Calculations on orthorhombic Fe6In2Sn3Pb in #44 with GGA-PBEsol (remark: not the ground state) yield a formation energy of 0.0 eV per atom.
Experimentally, undoped MgTiO3 (R-3) has a band gap of 3.7 eV (298 K). With PBEsol0, we obtain for an Ir_Ti center in LiNbO3-type magnesium titanate (with 7.14% iridium) a calculated widest gap near the Fermi level of 2.484 eV, a calculated gap between filled and empty levels of 2.484 eV, a net spin moment of the cell of 1 μB and a largest spin moment on one atom of 0.699 μB.